Computed values

ωB97M-V/SMD//B3LYP-D4 with no outer waters gives [MoO(NH$_2$OH)(OH)$_3$](aq) (distorted square pyramidal, doublet, ligand bound by 1 O on N, protonated at amine N; ligand, in any protonation state: hydroxylamine) a Wiberg bond order from Mo to the ligand's O on N of 0.50, a Mo–O(oxo) WBI of 1.76, a smallest Wiberg bond order among the Mo–OH bonds of 0.65 and a max. WBI(Mo–OH) of 0.70.